Pb$_{0.867}$Sn$_{0.133}$Se (Fm$\bar{3}$m, No. 225), chemically disordered alloy by r2SCAN+rVV10 -> enthalpy of mixing 2.0 meV per atom, regular-solution interaction parameter 0.035 eV per shared site, mass density 7.94 g/cm³, deviation from Vegard's law, (V − V$_{Vegard}$)/V$_{Vegard}$ 0.1 %
Fe$_{1.5}$Cu$_{1.5}$Sn (P6$_{3}$/mmc, No. 194), chemically disordered alloy by r2SCAN -> enthalpy of mixing 81.2 meV per atom, regular-solution interaction parameter 0.433 eV per shared site, net spin magnetization 1.03 μ_B/atom, mass density 8.70 g/cm³, deviation from Vegard's law, (V − V$_{Vegard}$)/V$_{Vegard}$ 0.8 %
GaN0.933Sb0.067 (F-43m), random alloy by r2SCAN -> enthalpy of mixing 161.6 meV per atom, regular-solution interaction parameter 5.193 eV per shared site, mass density 6.19 g/cm³, deviation from Vegard's law, (V − V$_{Vegard}$)/V$_{Vegard}$ -0.1 %
ZnSn$_{0.125}$Si$_{0.875}$P$_{2}$ (I$\bar{4}$2d, No. 122), chemically disordered alloy by r2SCAN -> enthalpy of mixing 8.2 meV per atom, regular-solution interaction parameter 0.301 eV per shared site, mass density 3.58 g/cm³, deviation from Vegard's law, (V − V$_{Vegard}$)/V$_{Vegard}$ 0.0 %